Calculated properties

Calculations on Mn3Ti3O8 [P2221] with r2SCAN+U yield a max. atomic moment of 4.19 Bohr magnetons, a saturation magnetisation μ_0M_s of 0.21 T and a min(E_non-FM) − EFM of -34 meV per magnetic atom.
With r2SCAN+rVV10, we obtain for Ti2Fe3Sb2 [R3m] a max. atomic moment of 0.66 Bohr magnetons, a saturation magnetisation μ_0M_s of 0.00 T and a min(E_non-FM) − EFM of -84 meV per magnetic atom.